Calculated properties

| formula | space group | case | functional | remark | result |
|---|---|---|---|---|---|
| Ti(CH3)Cl3(ads) → TiCl3(ads) + CH3(ads) on Al3Ti(110) (Al termination, H precoverage 17.1 nm⁻²) | - | cell cross-section 1.4 nm^2 | optB88-vdW//rev-vdW-DF2 | the same calculation in rev-vdW-DF2 missed its lab check on clean surfaces' barriers; the saddle has no imaginary mode on a rigid slab; the layer rearranges into a higher form than its reference, and a lower one may exist; the search may have missed a lower arrangement of the layer; it binds differently on the clean surface | energy of the transition state less that on the clean surface, both relative to the gas 0.65 eV |
| gaseous AlF(NH2) | - | name: amidofluoroaluminium | binary-encounter-Bethe (BEB) theory on G0W0 levels//ωB97X-D3(BJ) | not checked against measurements | electron-impact ionization rate coefficient (Maxwellian electrons, kT = 2 eV) 2.6e-16 m³/s; electron-impact ionization rate coefficient (Maxwellian electrons, kT = 3 eV) 1.8e-15 m³/s; electron-impact ionization rate coefficient (Maxwellian electrons, kT = 5 eV) 1e-14 m³/s; electron-impact ionization rate coefficient (Maxwellian electrons, kT = 10 eV) 4.9e-14 m³/s |
| homogeneous gas-phase protolytic reaction between RuCl3I and HI producing RuCl2I2 and HCl | - | - | ωB97X-D3(BJ) | a ground state's spin is unsure | reaction entropy at 298 K and 1 bar -2.4 J/(mol K); zero-point contribution to the reaction enthalpy 2.2 kJ/mol |
| formation of MoO2Br and GeH3Br from MoO2Br2 and GeH3 via gas-phase abstraction | - | - | PBE0-D3(BJ)//ωB97X-D3(BJ) | the same calculation in ωB97M-V missed its lab check on transition metals' reaction enthalpies | reaction enthalpy at 298 K 3.3 kJ/mol |
| O_i in low-density a-InGaZnO4 (ρ = 5.53 g/cm³) | - | at a site where it rests at charge 0 as a peroxide ion, with O bonded to Zn at 2.06 Å, Ga at 2.28 Å, In at 2.38 Å, and O bonded to Zn at 2.01 Å, In at 2.19 Å, Fermi level at the conduction band minimum, against ½O2 | r2SCAN meta-GGA | a learned potential made the glass; not checked against measurements, and a related check on crystals missed; one site in one model | formation energy (charge 0) 0.60 eV; formation energy (charge -2) -0.83 eV |
| clean InN(000-1)-2×2 with In adatoms | - | reaction GeH4(g) → GeH3* + H* (dissociative adsorption; GeH3 goes to the In adatom and H to the N rest atom) at an adatom and the nearest rest atom (bare In and bare N), 1.30 nm² cell | r²SCAN+rVV10 | - | zero-point correction to the adsorption energy before reaction 0.01 eV; zero-point correction to the reaction energy (from the separated reactants to the product) 0.13 eV |
| HfSiO4 | I4_1/amd, No. 141 | Si_{Hf}-Si_{Hf} complex, defect charge +3, electron spin 3/2, point symmetry ~C1 | PBEsol on HSE06 geometries | - | net spin on all the Hf atoms -0.03 electrons; net spin on all the O atoms 3.06 electrons; net spin on all the Si atoms -0.02 electrons |
| second intermediate (Int2) for OH⁻ attack on Ge(SiH3)(OH)2-SiH3 (a cluster representing SiGe) leading to Ge–Si bond rupture in water | - | 4 further explicit waters, etchant at 1 mol/L, associative path; at this point: with the bond broken and a new group on the center | ωB97M-V/SMD//B3LYP-D4 | - | intrinsic atomic orbital charge on the central Ge 1.31 e; intrinsic atomic orbital charge on the leaving Si -0.29 e |